Calculated properties

Within transition-state theory on r2SCAN+rVV10, the reaction [C4H10N]* + Ru(tmm)(CO)3 → [C4H10N]Ru(tmm)(CO)2* + CO (Ru(tmm)(CO)3 = tricarbonyl(trimethylenemethane)ruthenium) at a full inhibitor layer of butylamine (bound by BuNH2 → C4H10N* + ½ H2; 5.6 per nm²) on clean TiN(100) (supercell area 1.78 nm², p_gas = 10 Pa) (remark: not checked against measurements; from a constrained structure, not a true saddle; with estimated vibrations) is found to have a log10 γ (γ = reaction probability per collision) at 250 °C of -39.0.